{"compound": "S2SeTeZn4", "space_group": "Cm", "system": "+3.6% [100] uniaxial strain", "method": "PET-OMat-S (machine-learned potential)", "E(ε) − E(0) [meV/atom]": 6.416, "axial stress under uniaxial loading (tensile positive) [GPa]": 2.511}
{"compound": "AlAsCdSe", "space_group": "R3m", "system": "-3% (0001) biaxial strain, out-of-plane dimension fixed", "method": "SCAN", "E(ε) − E(0) [meV/atom]": 21.51, "mean in-plane stress σ∥ (positive = tensile) [GPa]": -4.728}
{"compound": "RaS2", "space_group": "C2/c", "system": "-0.8% biaxial strain in the (001) plane", "method": "DFT-PBEsol", "E(ε) − E(0) [meV/atom]": 0.583, "mean in-plane stress σ∥ (positive = tensile) [GPa]": -0.384}
{"compound": "HgSnYb", "space_group": "P6_3mc", "system": "-1% isotropic strain within the (0001) plane", "method": "hybrid DFT (HSE06)", "E(ε) − E(0) [meV/atom]": 2.217, "mean in-plane stress σ∥ (positive = tensile) [GPa]": -1.365}
{"compound": "Ca4MgTe5", "space_group": "Immm", "system": "+2% (001) biaxial strain, out-of-plane dimension fixed", "method": "DFT (r2SCAN)", "E(ε) − E(0) [meV/atom]": 7.413, "mean in-plane stress σ∥ (positive = tensile) [GPa]": 1.817}
{"compound": "NaCl-type CdS", "system": "+3% [001] uniaxial strain", "method": "PET-OMAD-S (machine-learned potential)", "E(ε) − E(0) [meV/atom]": 5.312, "axial stress under uniaxial loading (tensile positive) [GPa]": 2.732}
{"compound": "CaSnS2", "space_group": "P4/mmm", "system": "+1.5% biaxial strain in the (001) plane", "method": "DFT (LDA)", "E(ε) − E(0) [meV/atom]": 5.125, "mean in-plane stress σ∥ (positive = tensile) [GPa]": 2.330}
{"compound": "CSi", "space_group": "Imm2", "system": "+1.6% isotropic strain within the (100) plane", "method": "GFN1-xTB (tight binding)", "E(ε) − E(0) [meV/atom]": 8.360, "mean in-plane stress σ∥ (positive = tensile) [GPa]": 7.054}
{"compound": "InGaZnO4", "space_group": "R3m", "system": "+1.5% uniaxial strain along [1-100]", "method": "PET-OMat-S (machine-learned potential)", "E(ε) − E(0) [meV/atom]": 1.250, "axial stress under uniaxial loading (tensile positive) [GPa]": 2.219}
{"compound": "SnTe", "space_group": "R-3m", "system": "+1.5% biaxial strain in the (0001) plane", "method": "rVV10", "E(ε) − E(0) [meV/atom]": 2.971, "mean in-plane stress σ∥ (positive = tensile) [GPa]": 0.901}
{"compound": "Hf2SnSe6", "space_group": "P-3m1", "system": "+1% biaxial strain in the (0001) plane", "method": "rVV10", "E(ε) − E(0) [meV/atom]": 1.994, "mean in-plane stress σ∥ (positive = tensile) [GPa]": 1.193}
{"compound": "CdSe2Te2Zn3", "space_group": "Pm", "system": "-2.4% isotropic strain within the (010) plane", "method": "SOGGA", "E(ε) − E(0) [meV/atom]": 9.596, "mean in-plane stress σ∥ (positive = tensile) [GPa]": -2.336}